{"formula": "FeCo₃Pt₂Ni₂", "sg": "P4̄m2", "case": "external pressure of 4 GPa", "xc": "TM", "density of states N(E) averaged over approximately E_F ± 0.2 eV [states/eV per atom]": 0.729, "spin polarisation of the electronic states near the Fermi level [%]": -58.40, "max. atomic spin moment m_s [Bohr magnetons]": 2.894}
{"formula": "Ti₅Cu₃Al₂", "sg": "P3m1", "xc": "DFT-PBEsol", "density of states N(E) averaged over approximately E_F ± 0.2 eV [states/eV per atom]": 0.821}
{"formula": "Cr3Al4", "sg": "I4/mmm", "xc": "SCAN", "density of states N(E) averaged over approximately E_F ± 0.2 eV [states/eV per atom]": 0.331, "spin polarisation of the electronic states near the Fermi level [%]": -20.83, "max. atomic spin moment m_s [Bohr magnetons]": 2.251}
{"formula": "LaPt₄In", "sg": "Cmmm", "xc": "MS0", "density of states N(E) averaged over approximately E_F ± 0.2 eV [states/eV per atom]": 0.389}
{"formula": "WSi", "sg": "P2₁3", "xc": "WC", "density of states N(E) averaged over approximately E_F ± 0.2 eV [states/eV per atom]": 0.583}
{"formula": "Nb₆Re", "sg": "R3̄", "xc": "TM", "density of states N(E) averaged over approximately E_F ± 0.2 eV [states/eV per atom]": 0.986}
{"formula": "MnCo4Al2Cd", "sg": "Pmmm", "xc": "AM05", "density of states N(E) averaged over approximately E_F ± 0.2 eV [states/eV per atom]": 0.703, "spin polarisation of the electronic states near the Fermi level [%]": 15.86, "max. atomic spin moment m_s [Bohr magnetons]": 2.773}
{"formula": "dizirconium carbide", "sg": "P3̄m1", "case": "using the Ti₂C cell parameters", "xc": "TPSS", "density of states N(E) averaged over approximately E_F ± 0.2 eV [states/eV per atom]": 0.700, "average Fermi velocity [10⁵ m/s]": 3.755}
{"formula": "Ru₃Co₃Ni₂", "sg": "Immm", "xc": "DFT-PBEsol", "density of states N(E) averaged over approximately E_F ± 0.2 eV [states/eV per atom]": 1.390, "spin polarisation of the electronic states near the Fermi level [%]": -11.31, "arithmetic mean of the Voigt and Reuss shear moduli [GPa]": 144.3, "aggregate Young's modulus Y (VRH) [GPa]": 368.0, "max. atomic spin moment m_s [Bohr magnetons]": 0.927, "polycrystalline Poisson's ratio ν (Hill average)": 0.275}
{"formula": "NbSn2S6", "sg": "C2/m", "case": "+3% uniaxial strain along [001]", "xc": "r2SCAN+rVV10", "density of states N(E) averaged over approximately E_F ± 0.2 eV [states/eV per atom]": 0.194}
{"formula": "Mo4Ru5Al", "sg": "P4/mmm", "xc": "TM", "density of states N(E) averaged over approximately E_F ± 0.2 eV [states/eV per atom]": 0.967}
{"formula": "In2AlP2As", "sg": "I4/mmm", "xc": "BEEF-vdW", "density of states N(E) averaged over approximately E_F ± 0.2 eV [states/eV per atom]": 0.508, "arithmetic mean of the Voigt and Reuss shear moduli [GPa]": 32.68, "aggregate Young's modulus Y (VRH) [GPa]": 84.89, "elastic modulus C11 [GPa]": 118.7, "elastic modulus C12 [GPa]": 58.39, "elastic modulus C13 [GPa]": 36.04}